{"compound": "2H-CdS (P6₃mc) doped with Br at 6.25% of the S sites (1.2×10²¹ Br per cm³)", "system": "periodically repeated neutral impurity, at the pure host's r2SCAN+rVV10 lattice constants, SOC not included", "method": "r2SCAN", "remark": "the same calculation in HSE06 missed its lab check", "calculated host band gap change from the same number of free electrons alone (jellium countercharge, no dopant atoms) [eV]": -0.037, "optical band gap widening (undoped host, same electron concentration, jellium background) [eV]": 1.548, "optical effective mass m*_opt of the dopant-free host with as many extra electrons and a uniform neutralizing background [m₀]": 0.507, "unscreened plasma frequency of the undoped host with the same number of electrons in a jellium background [eV]": 1.84}
{"compound": "Ta-substituted 2H-MoTe2 (P63/mmc, 2% of Mo replaced, N_Ta = 2.6×10²⁰ cm⁻³)", "system": "layered bulk crystal, periodic neutral dopants, pristine r2SCAN+rVV10 cell, no SOC", "method": "r2SCAN on r2SCAN+rVV10 geometries", "remark": "the same calculation in HSE06 missed its lab check", "calculated carrier-induced bandgap shift at matched hole density (undoped host, uniform neutralising background) [eV]": 0.003}
{"compound": "Br-doped wurtzite CdSe (P6₃mc) with Br on 2.78% of the Se sites (4.9×10²⁰ cm⁻³)", "system": "periodically repeated neutral impurity, at the pure host's r2SCAN+rVV10 lattice constants, SOC not included", "method": "r2SCAN", "remark": "the same calculation in HSE06 missed its lab check", "calculated host band gap change from the same number of free electrons alone (jellium countercharge, no dopant atoms) [eV]": -0.014, "optical band gap widening (undoped host, same electron concentration, jellium background) [eV]": 1.230, "optical effective mass m*_opt of the dopant-free host with as many extra electrons and a uniform neutralizing background [m₀]": 0.332, "unscreened plasma frequency of the undoped host with the same number of electrons in a jellium background [eV]": 1.42}
{"compound": "carbon-doped BP (F-43m) with a dopant concentration of 6.7×10²⁰ atoms/cm³ (1.56% of the boron replaced)", "system": "periodically doped with neutral impurities, r2SCAN cell parameters from before doping, excluding SOC", "method": "HSE06 on r2SCAN geometries", "remark": "this method missed its lab check", "calculated host band gap change from the same number of free electrons alone (jellium countercharge, no dopant atoms) [eV]": -0.021, "optical effective mass m*_opt of the dopant-free host with as many extra electrons and a uniform neutralizing background [m₀]": 0.368, "unscreened plasma frequency of the undoped host with the same number of electrons in a jellium background [eV]": 1.58}
{"compound": "BAs (F-43m) with a substitutional tellurium concentration of 1.1×10²¹ cm⁻³ (3.12% of the arsenic sublattice)", "system": "periodically doped with neutral impurities, r2SCAN cell parameters from before doping, excluding SOC", "method": "LAK on r2SCAN geometries", "remark": "the same calculation in HSE06 missed its lab check", "calculated host band gap change from the same number of free electrons alone (jellium countercharge, no dopant atoms) [eV]": -0.009, "optical effective mass m*_opt of the dopant-free host with as many extra electrons and a uniform neutralizing background [m₀]": 0.377, "unscreened plasma frequency of the undoped host with the same number of electrons in a jellium background [eV]": 2.04}
{"compound": "2H-MoTe2 (P63/mmc) with V on 3.12% of the Mo sites (4.1×10²⁰ cm⁻³)", "system": "bulk layered crystal, periodic array of neutral dopants, at the undoped r2SCAN+rVV10 lattice, no spin-orbit coupling", "method": "TASK on r2SCAN+rVV10 geometries", "remark": "the same calculation in HSE06 missed its lab check", "calculated carrier-induced bandgap shift at matched hole density (undoped host, uniform neutralising background) [eV]": 0.002}
{"compound": "zinc-doped BAs (F-43m) with a dopant concentration of 5.7×10²⁰ atoms/cm³ (1.56% of the boron replaced)", "system": "periodically doped with neutral impurities, r2SCAN cell parameters from before doping, excluding SOC", "method": "TASK on r2SCAN geometries", "remark": "the same calculation in HSE06 missed its lab check", "calculated carrier-induced bandgap shift at matched hole density (undoped host, uniform neutralising background) [eV]": 0.010, "m*_opt (undoped host + jellium, same hole concentration) [m₀]": 0.292, "unscreened Drude plasma frequency of the pure host with equivalent jellium-compensated hole doping [eV]": 1.64}
{"compound": "BAs (F-43m) with a substitutional silicon concentration of 1.1×10²¹ cm⁻³ (3.12% of the boron sublattice)", "system": "periodically doped with neutral impurities, r2SCAN cell parameters from before doping, excluding SOC", "method": "HSE06 on r2SCAN geometries", "remark": "this method missed its lab check", "calculated host band gap change from the same number of free electrons alone (jellium countercharge, no dopant atoms) [eV]": -0.030, "optical effective mass m*_opt of the dopant-free host with as many extra electrons and a uniform neutralizing background [m₀]": 0.366, "unscreened plasma frequency of the undoped host with the same number of electrons in a jellium background [eV]": 2.07}
{"compound": "P-4m2 InAlP2 doped with 6.8×10^20 cm^-3 C on P sites (3.12% substitution)", "system": "periodically doped ordered alloy, neutral impurities, r2SCAN cell parameters from before doping, excluding SOC", "method": "TASK on r2SCAN geometries", "remark": "the same calculation in HSE06 missed its lab check; the band edge that is followed isn't the host's outermost in this method", "calculated carrier-induced bandgap shift at matched hole density (undoped host, uniform neutralising background) [eV]": 0.032}
{"compound": "silicon-doped BP (F-43m) with a dopant concentration of 6.7×10²⁰ atoms/cm³ (1.56% of the boron replaced)", "system": "periodically doped with neutral impurities, r2SCAN cell parameters from before doping, excluding SOC", "method": "r2SCAN", "remark": "the same calculation in HSE06 missed its lab check", "calculated host band gap change from the same number of free electrons alone (jellium countercharge, no dopant atoms) [eV]": -0.005, "optical effective mass m*_opt of the dopant-free host with as many extra electrons and a uniform neutralizing background [m₀]": 0.376, "unscreened plasma frequency of the undoped host with the same number of electrons in a jellium background [eV]": 1.57}
{"compound": "hexagonal InN (P63mc) in which Sn substitutes for 2.78% of the In (dopant concentration 8.9×10²⁰ cm⁻³)", "system": "periodically doped with neutral impurities, r2SCAN cell parameters from before doping, excluding SOC", "method": "LAK on r2SCAN geometries", "remark": "the same calculation in HSE06 missed its lab check", "calculated host band gap change from the same number of free electrons alone (jellium countercharge, no dopant atoms) [eV]": -0.018, "optical band gap widening (undoped host, same electron concentration, jellium background) [eV]": 1.662, "optical effective mass m*_opt of the dopant-free host with as many extra electrons and a uniform neutralizing background [m₀]": 0.413, "unscreened plasma frequency of the undoped host with the same number of electrons in a jellium background [eV]": 1.72}
{"compound": "beryllium-doped SiGe (F-43m) with a dopant concentration of 7.3×10²⁰ atoms/cm³ (3.12% of the silicon replaced)", "system": "periodically doped ordered alloy, neutral impurities, r2SCAN cell parameters from before doping, excluding SOC", "method": "LAK on r2SCAN geometries", "remark": "the same calculation in HSE06 missed its lab check", "calculated carrier-induced bandgap shift at matched hole density (undoped host, uniform neutralising background) [eV]": 0.030, "m*_opt (undoped host + jellium, same hole concentration) [m₀]": 0.365, "unscreened Drude plasma frequency of the pure host with equivalent jellium-compensated hole doping [eV]": 2.35}
{"compound": "Ti-doped ZnO (P63mc, 6.25% of Zn sites substituted, 2.6×10²¹ cm⁻³)", "system": "periodic neutral doping, host r2SCAN lattice, single mirror plane at the site, without spin-orbit coupling", "method": "LAK on r2SCAN geometries", "remark": "the same calculation in HSE06 missed its lab check; another form is close in energy, and other methods may prefer it", "calculated host band gap change from the same number of free electrons alone (jellium countercharge, no dopant atoms) [eV]": -0.026, "optical band gap widening (undoped host, same electron concentration, jellium background) [eV]": 1.948, "optical effective mass m*_opt of the dopant-free host with as many extra electrons and a uniform neutralizing background [m₀]": 0.579, "unscreened plasma frequency of the undoped host with the same number of electrons in a jellium background [eV]": 2.51}
{"compound": "MgZnO2 (Pmc21) with Ga on 6.25% of the Zn sites (1.3×10²¹ cm⁻³)", "system": "ordered alloy, periodic array of neutral dopants, at the undoped r2SCAN lattice, no spin-orbit coupling", "method": "HSE06 on r2SCAN geometries", "remark": "this method missed its lab check", "calculated host band gap change from the same number of free electrons alone (jellium countercharge, no dopant atoms) [eV]": -0.164, "optical band gap widening (undoped host, same electron concentration, jellium background) [eV]": 0.994, "optical effective mass m*_opt of the dopant-free host with as many extra electrons and a uniform neutralizing background [m₀]": 0.473, "unscreened plasma frequency of the undoped host with the same number of electrons in a jellium background [eV]": 1.96}
{"compound": "α-Ga2O3 (R-3c) with Ta on 1.56% of the Ga sites (6.5×10²⁰ cm⁻³)", "system": "periodic array of neutral dopants, at the undoped r2SCAN lattice, site symmetry 1, no spin-orbit coupling", "method": "LAK on r2SCAN geometries", "remark": "the same calculation in HSE06 missed its lab check; another form is close in energy, and other methods may prefer it", "calculated host band gap change from the same number of free electrons alone (jellium countercharge, no dopant atoms) [eV]": -0.007, "optical effective mass m*_opt of the dopant-free host with as many extra electrons and a uniform neutralizing background [m₀]": 0.376, "unscreened plasma frequency of the undoped host with the same number of electrons in a jellium background [eV]": 1.54}
{"compound": "SiC (polytype 3C, space group F-43m, dopant Se, Si-site dopant occupancy 3.12%, concentration 1.5×10²¹ cm⁻³)", "system": "neutral impurities periodically arranged on sites of -43m symmetry, undoped crystal's r2SCAN cell dimensions, no spin-orbit interaction", "method": "HSE06 on r2SCAN geometries", "remark": "this method missed its lab check; another form is close in energy, and other methods may prefer it", "calculated host band gap change from the same number of free electrons alone (jellium countercharge, no dopant atoms) [eV]": -0.103, "optical effective mass m*_opt of the dopant-free host with as many extra electrons and a uniform neutralizing background [m₀]": 0.393, "unscreened plasma frequency of the undoped host with the same number of electrons in a jellium background [eV]": 3.25}
{"compound": "ZnSe (F-43m) with a substitutional arsenic concentration of 1.4×10²¹ cm⁻³ (6.25% of the selenium sublattice)", "system": "periodically doped with neutral impurities, r2SCAN cell parameters from before doping, excluding SOC", "method": "TASK on r2SCAN geometries", "remark": "the same calculation in HSE06 missed its lab check", "calculated carrier-induced bandgap shift at matched hole density (undoped host, uniform neutralising background) [eV]": 0.046, "blue shift of the absorption edge of the undoped host at the same hole concentration in jellium [eV]": 0.470, "m*_opt (undoped host + jellium, same hole concentration) [m₀]": 0.723, "unscreened Drude plasma frequency of the pure host with equivalent jellium-compensated hole doping [eV]": 1.62}
{"compound": "V-substituted SiGe (F-43m, Ge-site dopant fraction 6.25%, dopant concentration 1.5×10²¹ cm⁻³)", "system": "periodically doped ordered alloy, neutral impurities, r2SCAN cell parameters from before doping, excluding SOC", "method": "LAK on r2SCAN geometries", "remark": "the same calculation in HSE06 missed its lab check", "calculated carrier-induced bandgap shift at matched hole density (undoped host, uniform neutralising background) [eV]": 0.030, "m*_opt (undoped host + jellium, same hole concentration) [m₀]": 0.365, "unscreened Drude plasma frequency of the pure host with equivalent jellium-compensated hole doping [eV]": 2.35}
{"compound": "2H-CdS (P6₃mc) doped with Al at 6.25% of the Cd sites (1.2×10²¹ Al per cm³)", "system": "periodically repeated neutral impurity, at the pure host's r2SCAN+rVV10 lattice constants, SOC not included", "method": "r2SCAN", "remark": "the same calculation in HSE06 missed its lab check", "calculated host band gap change from the same number of free electrons alone (jellium countercharge, no dopant atoms) [eV]": -0.037, "optical band gap widening (undoped host, same electron concentration, jellium background) [eV]": 1.548, "optical effective mass m*_opt of the dopant-free host with as many extra electrons and a uniform neutralizing background [m₀]": 0.507, "unscreened plasma frequency of the undoped host with the same number of electrons in a jellium background [eV]": 1.84}
{"compound": "sodium-doped ZnTe (F-43m) with a dopant concentration of 2.8×10²⁰ atoms/cm³ (1.56% of the zinc replaced)", "system": "periodically repeated neutral impurity, at the pure host's r2SCAN+rVV10 lattice constants, SOC not included", "method": "LAK on r2SCAN geometries", "remark": "the same calculation in HSE06 missed its lab check", "calculated carrier-induced bandgap shift at matched hole density (undoped host, uniform neutralising background) [eV]": 0.001, "blue shift of the absorption edge of the undoped host at the same hole concentration in jellium [eV]": 0.193, "m*_opt (undoped host + jellium, same hole concentration) [m₀]": 0.518, "unscreened Drude plasma frequency of the pure host with equivalent jellium-compensated hole doping [eV]": 0.860}
{"compound": "La_Sr-doped cubic SrTiO3 (Pm-3m) at 6.25% Sr-site occupancy (1.0×10^21 cm^-3)", "system": "periodically doped with neutral impurities, r2SCAN cell parameters from before doping, excluding SOC", "method": "HSE06 on r2SCAN geometries", "remark": "this method missed its lab check; forms that distort the whole host were lower", "calculated host band gap change from the same number of free electrons alone (jellium countercharge, no dopant atoms) [eV]": 0.056, "optical effective mass m*_opt of the dopant-free host with as many extra electrons and a uniform neutralizing background [m₀]": 0.682, "unscreened plasma frequency of the undoped host with the same number of electrons in a jellium background [eV]": 1.46}
{"compound": "Zn2SnO4 (P4122) with 12.5% of the Sn sites occupied by Sb (1.5×10²¹ cm⁻³)", "system": "periodically doped with neutral impurities, r2SCAN cell parameters from before doping, excluding SOC", "method": "HSE06 on r2SCAN geometries", "remark": "this method missed its lab check", "calculated host band gap change from the same number of free electrons alone (jellium countercharge, no dopant atoms) [eV]": -0.165, "optical band gap widening (undoped host, same electron concentration, jellium background) [eV]": 1.274, "optical effective mass m*_opt of the dopant-free host with as many extra electrons and a uniform neutralizing background [m₀]": 0.440, "unscreened plasma frequency of the undoped host with the same number of electrons in a jellium background [eV]": 2.20}
{"compound": "hexagonal ZnO (P63mc) in which La substitutes for 1.39% of the Zn (dopant concentration 5.9×10²⁰ cm⁻³)", "system": "periodically doped with neutral impurities, r2SCAN cell parameters from before doping, excluding SOC", "method": "r2SCAN", "remark": "the same calculation in HSE06 missed its lab check", "calculated host band gap change from the same number of free electrons alone (jellium countercharge, no dopant atoms) [eV]": -0.012, "optical band gap widening (undoped host, same electron concentration, jellium background) [eV]": 0.947, "optical effective mass m*_opt of the dopant-free host with as many extra electrons and a uniform neutralizing background [m₀]": 0.395, "unscreened plasma frequency of the undoped host with the same number of electrons in a jellium background [eV]": 1.43}
{"compound": "magnesium-doped AlSb (F-43m) with a dopant concentration of 5.4×10²⁰ atoms/cm³ (3.12% of the aluminum replaced)", "system": "periodically repeated neutral impurity, at the pure host's r2SCAN+rVV10 lattice constants, SOC not included", "method": "r2SCAN", "remark": "the same calculation in HSE06 missed its lab check", "calculated carrier-induced bandgap shift at matched hole density (undoped host, uniform neutralising background) [eV]": 0.017, "m*_opt (undoped host + jellium, same hole concentration) [m₀]": 0.419, "unscreened Drude plasma frequency of the pure host with equivalent jellium-compensated hole doping [eV]": 1.33}